crystal, space group, functional, mean atomic volume [Å3/atom]
monoclinic RhAl4, "C2/c, monoclinic", r²SCAN, 15.9
triclinic Sr2P2TeO9, "P-1, triclinic", r²SCAN, 13.9
monoclinic Ag3Hg2Cl8, "C2/m, monoclinic", r2SCAN+rVV10, 25.0
CrRh5P, P4/mmm, r²SCAN, 13.7